Simulation summary

Pt5SnSi in P4/mmm, no. 123 by r2SCAN → formation energy per atom -0.6 eV/atom
C28H24Cu2N6O12 in P-1, no. 2 by r2SCAN+rVV10 → VB1–VB2 splitting in the spin channel of the VBM 0.06 eV